When a 2D form of Sb<sub>2</sub>SeTe<sub>2</sub> is calculated with GGA-PBEsol, the electron affinity is 4.6 eV. We ran r²SCAN+D3(BJ) on a 2D form of monoclinic Bi<sub>2</sub>In<sub>3</sub>SbTe<sub>9</sub> (Cm) (2 layers thick) (remark: doubtful) and found that its electron affinity is 5.0 eV. When a 2D form of monoclinic ordered Sb<sub>2</sub>Se<sub>0.5</sub>Te<sub>2.5</sub> (P2/m) (1 layer thick) is calculated with r²SCAN+D3(BJ), the electron affinity is 4.3 eV. We ran GGA-PBEsol on the monoclinic PbSnSSe(010) surface (Cm) (6.3-Å-thick slab) and found that its electron affinity is 4.0 eV.